rearranged form of bare β-Si3N4(0001), after replacing 2 N by 3 O at 5.3 places per nm², reaction 2 N(surface) + 3 H2O(g) → 3 O(surface) + 2 NH3(g), 1.50 nm² slab cell by rev-vdW-DF2//r2SCAN+rVV10 (remark: not checked against measurements; a rebuilt layer, which a real surface needn't reach; its edge-sharing tetrahedra may be unusually reactive; the slab may be too thin) -> mean differential reaction energy over the range from zero to this coverage -4.81 eV, average reaction energy from 4.0 per nm² to this coverage -3.92 eV
substitutional S at the Mo site in a freestanding 2H-MoS2 monolayer under a compressive biaxial strain of 2% by rev-vdW-DF2 -> equilibrium charge state at midgap 0.00 e
AlFI3 on Al-terminated γ-TiAl(110) by rev-vdW-DF2 (remark: this method missed its lab check) -> ΔE_form (ref. Al(s), HF(g), HI(g), H2(g)) -6.18 eV
amorphous InZnO_x (In/Zn = 5/1), O atom (bonded to 3 In at 2.02 to 2.18 Å), quenched structure 1, no defects by r2SCAN with semicore states (remark: such values missed their lab check; a learned potential made the glass) -> ¹⁷O quadrupolar coupling constant C_Q 4.68 MHz
Sb_6 on 2D hexagonal BN (monolayer), not reacted with the substrate by PBEsol (remark: the same calculation in r2SCAN+rVV10 missed its lab check) -> energy of the heaped or upright form less the flat-lying form -2.32 eV
zinc-blende GeSi, C_Si defect, chemical potentials referenced to the elemental phases by r2SCAN with HSE06 band edges (remark: not checked against measurements) -> formation energy with the Fermi level at midgap 2.40 eV, thermodynamically stable charge state at E_F = E_VBM + E_g/2 0.00 e
reaction SiF2(OSiH3)2 + NH2OH → SiF2(ONH2)(OSiH3) + SiH3(OH) in aqueous solution, 1 molar in pure water, molecules treated as undissociated, explicit solvent omitted by LC-ωPBE-D3(BJ)/SMD//B3LYP-D4 (remark: checked against only a few measurements) -> Gibbs free energy of reaction at 25 °C 27.2 kJ/mol
dissociative ionization of gas-phase IrF(NH2) by electron impact to give Ir(NH2)⁺ + F + 2e⁻ by ωB97M-V//ωB97X-D3(BJ) (remark: not checked against measurements; a ground state's spin is unsure) -> 0 K thermochemical threshold energy 12.73 eV
amorphous In-Ga-Zn-O (In:Ga:Zn = 5:1:3), In atom (neighbours O at 2.09, 2.10, 2.13 and 2.25 Å; H at 1.87 Å; nearest metal Ga at 2.99 Å; 1.87 Å from the defect) at an O vacancy holding two H (charge +2; as one H on metal and a hydroxyl; the missing O was bonded to 3 In and 1 Zn; nearest metals In at 2.1 Å, In at 2.1 Å, In at 2.6 Å, Zn at 2.7 Å and In at 3.6 Å) by LAK on r2SCAN geometries (remark: such values missed their lab check, which had only other elements; a learned potential made the glass; includes a lasting rearrangement of the glass) -> ¹¹⁵In quadrupolar coupling constant C_Q -159 MHz, asymmetry η_Q of the quadrupole coupling tensor 0.52
(2×2)-O_fcc/Ir(111) at θ_O = 0.25, Si atom (in SiH2; bonded to 2 H, and to O and Ir of the surface) of reacted SiH4 (split into SiH2 (on Ir and O) and 2 × H (on Ir)), adsorption density 0.98 nm⁻² by r2SCAN ΔSCF on r2SCAN+rVV10 geometries (remark: not checked against measurements; other products may be lower) -> silicon 2p3/2 core-electron binding energy shift (ΔCEBE) from Si bonded to 4 H in gaseous SiH4, after addition of the work function of the surface without adsorbate -1.36 eV, Si 2p3/2 BE shift due to initial-state effects, relative to Si with bonds to 4 H in SiH4 vapor, with the adsorbate-free surface's WF added 1.66 eV, screening contribution to the Si 2p3/2 binding energy shift with respect to Si bound to 4 H in gaseous SiH4, with the work function of the adsorbate-free surface added -3.02 eV
Ge(100)(2×1) with two H atoms per dimer (one on each Ge), etch step (*Ge)2(*GeH)GeH + H2(g) → (*Ge)2GeH2 + *GeH2 (H2 breaking the Ge-Ge dimer bond), A_cell = 1.28 nm² by r2SCAN+rVV10 (remark: its k-points omit Γ, so the gap may be too wide) -> highest occupied level of the slab relative to the vacuum level before reaction -4.92 eV, lowest unoccupied orbital energy of the initial slab on the absolute vacuum scale -3.54 eV
SnF4(001), top Sn atom (originally bonded to 6 F) carrying 1 PMe3, 1.65 nm² cell by r2SCAN+rVV10 (remark: a state may be metastable) -> q_Bader(Sn) 2.47 e, Σq_Bader over the ligands 0.68 e, outward atomic displacement of Sn 0.21 Å, shortest tin–surface bond length 2.11 Å, remaining surface coordination of the Sn atom, ligands excluded 5
diffusion of the Al vacancy along the metastable form of the coincidence interface of IrAl(110) with O-terminated α-quartz SiO2(0001), 10:6 surface unit cells, twist angle 0°, in-plane strain in SiO2 of 1.4% and -0.6% by r2SCAN (remark: this method missed its lab check; an idealized interface; the clean interface may be only metastable) -> migration energy barrier in the [001] direction 3.28 eV, migration energy barrier in the [1-10] direction 3.09 eV, lowest activation energy for migration along the boundary minus that in the bulk 0.58 eV, migration barrier in the easiest direction minus the bulk's, plus the segregation energy 1.55 eV
B-doped wurtzite AlN with B on 16.7% of cation sites, (0001) thin film under 0% biaxial strain, one quasirandom Al40B8N48 supercell by HSE06 on r2SCAN+rVV10 geometries (remark: this method missed its lab check) -> theoretical band gap E_g (counting any defect levels) 5.8 eV
C interstitial at the asymmetric Σ75 (3 -4 0)/(2 -11 10) grain boundary in bcc W (52.2°), position 122 in the MLIP stability order of 135 sites (most stable = 1), coverage of 0.66 solute atoms per nm² by RPBE (remark: not checked against measurements) -> solute segregation energy with respect to the most stable solute site in bulk W (negative for attraction) -0.32 eV
reaction BHBr(g) → BH(g) + Br(g) by PBE0-D3(BJ)//ωB97X-D3(BJ) (remark: not checked against measurements) -> bond dissociation energy at 0 K 4.00 eV
wurtzite zinc oxide, N_O defect, net spin moment: 2 μB for charge +3, 1 μB for charge +2 by HSE06 (remark: one charge is never the lowest (negative U); such energies were too low in their lab check) -> vertical PL energy, conduction band electron captured by the defect at q = +3 0.46 eV, vertical excitation energy from the VBM to the defect level, initial charge state +3 2.08 eV
TiH(NH)F* → Ti(NH)F* + H* on N/Ti-terminated TiN(100) by harmonic transition-state theory on rev-vdW-DF2 (remark: this method missed its lab check on barriers) -> log10(k_f/s⁻¹) at 200 °C -1.7, log10(k_f/s⁻¹) at 300 °C 0.9, log10(k_f/s⁻¹) at 400 °C 2.8, log10 of the backward rate constant in site⁻¹ s⁻¹ at 300 °C and unit coverages 9.6
amorphous In-Ga-Zn-O (In:Ga:Zn = 4:2:3), Zn atom (bonded to 4 O; 2.52 Å from the defect) at interstitial H (charge +1; as a hydroxyl; nearest metals Zn at 2.5 Å, In at 2.6 Å, In at 2.9 Å, In at 3.1 Å and Ga at 3.2 Å) by r2SCAN (remark: such values missed their lab check; a learned potential made the glass) -> QCC C_Q for Zn-67 -20.0 MHz, asymmetry η_Q of the quadrupole coupling tensor 0.81
Si(OH)3-SiH3 + HO2⁻ reaction in water (Si–Si bond oxidation, silicon cluster model), stepwise oxidative pathway, 1 M etchant, 3 added explicit waters by PBE0-D3(BJ)/SMD//B3LYP-D4 (remark: this method missed its lab check) -> relative Gibbs energy of the pre-reactive complex (25 °C, separated reactants as zero) -15.0 kJ/mol, Gibbs free energy change at 25 °C from the separated reactants to transition state 1 (Si-O bond-forming step) 19.3 kJ/mol, relative Gibbs energy of the intermediate adduct (25 °C, separated reactants taken as zero) 6.9 kJ/mol, ΔG(TS2) vs. separated reactants (Si–O formation, Si–Si and O–O scission, H transfer, 25 °C) 14.0 kJ/mol, G(product complex) − G(separated reactants) at 25 °C -540.5 kJ/mol
C overlayer of adatoms on Si-terminated NiSi2(111), slab cell with a surface area of 1.15 nm² by optB88-vdW//rev-vdW-DF2 (remark: not checked against measurements; the surface itself rearranges; lies above a mixture of thinner and denser layers in rev-vdW-DF2; may be far too high, as forms that rebuild the surface were set aside) -> mean formation energy per adsorbate at 5.2 per nm², against CH4(g) and H2(g) 2.57 eV
melt-quenched amorphous InGaZnO4 (quench rate 270 K/ps), O atom (bonded to 1 In, 1 Ga and 2 Zn; 3.48 Å from the defect) at interstitial H (charge -1; as H on metal; nearest metals Zn at 1.7 Å, In at 2.0 Å, Zn at 2.1 Å, Ga at 2.7 Å and Ga at 3.4 Å) by r2SCAN (remark: such values missed their lab check; a learned potential made the glass; usually not the lowest form at this charge) -> ¹⁷O quadrupolar coupling constant C_Q -2.23 MHz, asymmetry η_Q of the quadrupole coupling tensor 0.70
Cl-covered Si(001)-2×1, with one C atom just under the site, reaction H2(g) + Cl* → H* + HCl(g) (exchange with a surface group; the two bonds swap partners) at a surface Si atom, 2.36 nm² cell by HSE06-D3(BJ)//r2SCAN+rVV10 (remark: not checked against measurements) -> ΔE_ads before reaction (negative if bound) -0.05 eV, net reaction energy including product desorption, from separated reactants to separated products 0.70 eV, energy change from separated reactants to products still adsorbed on the surface 0.52 eV, E_des of the gaseous product 0.18 eV
gas-phase reaction RuCp2 + H2 → RuCpH + CpH by CCSD(T)//PBE0-D3(BJ) (remark: not checked against measurements; the saddle lies below the separated products; oxidative addition wasn't searched) -> one-step enthalpic barrier at 298 K, measured from the isolated reactants 198.5 kJ/mol